First-principles data

formula  functional  remark  result
melt-quenched amorphous Ge18Se82  HSE06  a learned potential made the glass  computed E_gap (excl. tail states) 2.35 eV
melt-quenched amorphous Si0.6Al0.4O1.137N0.442  r²SCAN with HSE06's shift  a learned potential made the glass  computed Tauc gap 5.35 eV; n(633 nm) 1.693
melt-quenched amorphous Ge38Sb29Se33  r²SCAN with HSE06's shift  a learned potential made the glass; this method failed a lab check: Tauc gap, between like materials  computed Tauc gap 0.420 eV
amorphous Al67B17Si16 oxide  r²SCAN with HSE06's shift  a learned potential made the glass  computed Tauc gap 6.12 eV; n(633 nm) 1.604
melt-quenched amorphous Ge24Sb19Se43Te14  r²SCAN+rVV10  a learned potential made the glass  mass density (ρ) 5.014 g/cm3; Young modulus 20.3 GPa; average CN 2.71; average bond distance 2.576 Å; formation energy E_f -0.123 eV per atom
melt-quenched amorphous 64In2O3·36Ga2O3  r²SCAN with HSE06's shift  a learned potential made the glass  n(633 nm) 2.064
amorphous Y59Sr27La14 oxide  r²SCAN with HSE06's shift  a learned potential made the glass  computed Tauc gap 4.75 eV; n(633 nm) 1.947
melt-quenched amorphous 56.2In2O3-29.7ZnO-14.1WO3 (mol%)  r²SCAN  a learned potential made the glass  DC dielectric constant 16.6
melt-quenched amorphous 34.2In2O3-47SnO2-18.8SiO2 (mol%)  r²SCAN with HSE06's shift  a learned potential made the glass  computed Tauc gap 2.41 eV; n(633 nm) 2.010
melt-quenched amorphous Si17Ga6Se77  a learned potential  -  mass density (ρ) 3.653 g/cm3; atom density 31.54 atoms/nm³; mean coordination number (MCN) 2.478
amorphous Si69Ca31 oxynitride with 32% N  r²SCAN  a learned potential made the glass  DC dielectric constant 9.11
melt-quenched amorphous 26.5Nb2O5-25Al2O3-28.8ZrO2-19.7SiO2 (mol%)  r²SCAN+rVV10  a learned potential made the glass  mass density (ρ) 4.028 g/cm3; Young modulus 103 GPa; mean cationic coordination number ⟨CN⟩ 5.19; average bond distance 1.926 Å; formation energy E_f -3.11 eV per atom
melt-quenched amorphous 39.9Al2O3-30.8ZrO2-29.4HfO2 (mol%)  r²SCAN  a learned potential made the glass  DC dielectric constant 13.2
amorphous Sn54In37Zn9 oxide  r²SCAN with HSE06's shift  a learned potential made the glass  n(633 nm) 2.113
melt-quenched amorphous 67.1HfO2-15.5Ta2O5-8.7La2O3-8.7SiO2 (mol%)  r²SCAN  a learned potential made the glass  DC dielectric constant 18.2
a-Mo57Ta25Co18  r²SCAN  a learned potential made the glass  mass density (ρ) 11.73 g/cm3; average CN 12.8; average bond distance 2.851 Å; formation energy E_f 0.216 eV per atom